When Mo(C6H6)2 adsorbed on a full inhibitor layer of aniline (bound by aniline + OH* → C6H6N* + H2O; 4.5 per nm²), less one molecule per cell, on amorphous Al<sub>2</sub>O<sub>3</sub> surface with an OH density of 7.2 nm⁻² (1.11 nm² surface unit cell) is calculated with r²SCAN+rVV10 (remark: not checked against measurements; a structure isn't fully relaxed; one patch of a glass that a learned potential made; the slab has a lower form), the adsorption energy for molecular (undissociated) adsorption, negative if favourable is -0.68 eV.
We ran optB88-vdW//r²SCAN+rVV10 on (benzene)(1,3-cyclohexadiene)ruthenium adsorbed on a full inhibitor layer of acetic acid (bound by AcOH → C2H3O2* + ½ H2; 5.6 per nm²) on bare TiN(100) (1.78 nm² cell) (remark: not checked against measurements) and found that its adsorption energy for molecular (undissociated) adsorption, negative if favourable is -0.69 eV.
We ran HSE06-D3(BJ)//r²SCAN+rVV10 on butyl(dimethylamino)dimethylsilane adsorbed on amorphous SiO<sub>2</sub> surface with an OH density of 4.1 nm⁻² (1.45 nm² surface unit cell) (remark: not checked against measurements; one patch of a glass that a learned potential made; the slab has a lower form) and found that its adsorption energy for molecular (undissociated) adsorption, negative if favourable is -1.28 eV.
We ran HSE06-D3(BJ)//r²SCAN+rVV10 on bis(ethylbenzene)molybdenum adsorbed on AlN(0001), with NH2 on three in four of the top Al atoms and NH3 on the rest (1.00 nm² cell) (remark: not checked against measurements; a structure isn't fully relaxed; the polar slab has an unscreened field) and found that its adsorption energy for molecular (undissociated) adsorption, negative if favourable is -0.97 eV.
When dicarbonyl(methylcyclopentadienyl)(nitrosyl)molybdenum adsorbed on hydroxylated monoclinic ZrO<sub>2</sub> (-111) surface with a bridging OH density of 4.5 nm⁻² (1.33 nm² surface unit cell) is calculated with rev-vdW-DF2//r²SCAN+rVV10 (remark: not checked against measurements), the adsorption energy for molecular (undissociated) adsorption, negative if favourable is -0.82 eV.
We ran optB88-vdW//r²SCAN+rVV10 on MoO2Cl2 adsorbed on a full inhibitor layer of acetylacetone (enol) (bound by Hacac + OH* → C5H7O2* + H2O; 3.3 per nm²), less one molecule per cell, on amorphous HfO<sub>2</sub> surface with an OH density of 6.7 nm⁻² (1.19 nm² surface unit cell) (remark: not checked against measurements; includes a rearrangement of the surface; one patch of a glass that a learned potential made) and found that its adsorption energy for molecular (undissociated) adsorption, negative if favourable is -1.26 eV.
When (1,3-cyclohexadiene)(p-cymene)ruthenium adsorbed on a full inhibitor layer of acetic acid (bound by AcOH → C2H3O2* + ½ H2; 7.6 per nm²) on clean (0001) surface of ruthenium (1.57 nm² surface unit cell) is calculated with r²SCAN+rVV10 (remark: not checked against measurements), the adsorption energy for molecular (undissociated) adsorption, negative if favourable is -0.58 eV.
We ran r²SCAN+rVV10 on MoCl5 adsorbed on a full inhibitor layer of butylphosphonic acid (bound by BuPO3H2 + OH* → PC4H10O3* + H2O; 4.7 per nm²) on amorphous Ta<sub>2</sub>O<sub>5</sub> surface with an OH density of 4.7 nm⁻² (1.27 nm² surface unit cell) (remark: not checked against measurements; one patch of a glass that a learned potential made; the slab has a lower form) and found that its adsorption energy for molecular (undissociated) adsorption, negative if favourable is -0.62 eV.
We ran rev-vdW-DF2//r²SCAN+rVV10 on tricarbonyl(2,3-dimethylbutadiene)ruthenium adsorbed on amorphous Si<sub>3</sub>N<sub>4</sub> with surface densities of 4.3 NH<sub>2</sub> and 4.3 NH per nm² (1.16 nm² surface unit cell) (remark: not checked against measurements; one patch of a glass that a learned potential made; the slab has a lower form) and found that its adsorption energy for molecular (undissociated) adsorption, negative if favourable is -0.67 eV.
We ran rev-vdW-DF2//r²SCAN+rVV10 on MoCl5 adsorbed on a full inhibitor layer of butylphosphonic acid (bound by BuPO3H2 + H* → PC4H10O3* + H2; 5.1 per nm²) on Si(100)-(2×1), with one H on each dimer atom (1.18 nm² cell) (remark: not checked against measurements) and found that its adsorption energy for molecular (undissociated) adsorption, negative if favourable is -0.58 eV.
When tetrakis(dimethylamido)hafnium adsorbed on a full inhibitor layer of N,N-dimethylaniline (bound by PhNMe2 → C8H10N* + ½ H2; 2.0 per nm²), less one molecule per cell, on clean (110) surface of tungsten (1.48 nm² surface unit cell) is calculated with r²SCAN+rVV10 (remark: not checked against measurements), the adsorption energy for molecular (undissociated) adsorption, negative if favourable is -1.27 eV.
When tetrakis(dimethylamido)hafnium adsorbed on a full inhibitor layer of butanethiol (bound by BuSH → C4H9S* + ½ H2; 5.9 per nm²), less one molecule per cell, on clean (110) surface of molybdenum (1.54 nm² surface unit cell) is calculated with optB88-vdW//r²SCAN+rVV10 (remark: not checked against measurements), the adsorption energy for molecular (undissociated) adsorption, negative if favourable is -0.80 eV.